Within r2SCAN+rVV10, the reaction Ga(CH3)2* + H* → GaCH3* + CH4(g) (elimination from an adsorbed fragment; the group's CH3 leaves with the other site's H, and its Ga atom bonds to that site) at the two atoms of one dimer (Si-Ga(CH3)2 and Si-H) on otherwise H-covered Si(001)-2×1 (2.36 nm² cell) (remark: its k-points omit Γ, so the gap may be too wide) is found to have an E_LUMO − E_vac of the slab after reaction, with any gaseous byproduct removed of -3.38 eV.